- ZrTaS2Te2 (P3m1), neutral Te vacancy (next to 3 Ta), 24-atom cell: MGGAC density of states within about 0.4 eV of the Fermi level 0.343 states/eV per atom
- yttrium bismuth telluride (Y4BiTe3) (Cmmm): AM05 density of states within about 0.4 eV of the Fermi level 0.528 states/eV per atom
- As3Se4 (C2/m): r²SCAN+D3(BJ)-ATM density of states within about 0.4 eV of the Fermi level 0.177 states/eV per atom
- intermetallic RhPt5In2 (Pbam), Ir on the Rh site (Ir(Rh)), 1 in every 4 substituted: r²SCAN+rVV10 density of states within about 0.4 eV of the Fermi level 0.731 states/eV per atom
- intermetallic WRh3 (P63/mmc), Ru on the Rh site (Ru(Rh)), 1 in every 18 substituted: r2SCAN density of states within about 0.4 eV of the Fermi level 0.660 states/eV per atom
- intermetallic V11Ir (C2/m), neutral vanadium vacancy (Vac(V)) (site 1 of 5), calculated in a cell of 24 atoms: HISS+SOC density of states within about 0.4 eV of the Fermi level 0.867 states/eV per atom
- intermetallic TaMo (P4mm), neutral Ta vacancy (V(Ta)) (next to 8 Mo), calculated in a cell of 24 atoms: TASK density of states within about 0.4 eV of the Fermi level 0.751 states/eV per atom
- Hg2CuTi-type Mn2CoGa, Cu on the Mn site (Cu(Mn)) (next to 4 Co and 4 Mn), 1 in every 16 substituted: r2SCAN density of states within about 0.4 eV of the Fermi level 0.405 states/eV per atom, spin polarisation near the Fermi level -5.27 %, net spin moment of the cell 63.47 μB, largest spin moment on one atom 3.720 μB